First-principles data

formula & functional & remark & thermodynamic threshold (T = 0 K) [eV] \\
\hline
gas-phase dissociative ionization e⁻ + Y(NH2)(OiPr)2 → Y(NH2)(OiPr)⁺ + OiPr + 2 e⁻ & B2GP-PLYP-D3(BJ)//ωB97X-D3(BJ) & not checked against measurements & 10.33 \\
the gas-phase dissociative ionization e⁻ + PdCp(allyl) → PdCp⁺ + allyl + 2 e⁻ & CCSD(T)//ωB97X-D3(BJ) & not checked against measurements & 10.24 \\